Computed values

* PaIr3B2 [P6/mmm, hexagonal]: DFT (LDA) density 17.55 g/cm³, states at Fermi level 0.53 per eV per atom
* Cs3KH4 [I-43m, cubic]: DFT-HSE06 calculated band gap 3.3 eV
* YPd2Si2(112) [I4/mmm, tetragonal]: DFT-r2SCAN work function 4.3 eV
* In2TeO6 [P321, trigonal]: r²SCAN+rVV10 energy of formation -1.6 eV/atom